Calculated properties

* Pt7Al in Fm-3m, No. 225, neutral Al vacancy, 32-atom cell, Al-rich: DFT-PBEsol (remark: doubtful) formation energy 3.01 eV
* SbSe in C2/m, neutral Se interstitial, 36-atom cell, Sb-rich: rev-vdW-DF2 formation energy 0.94 eV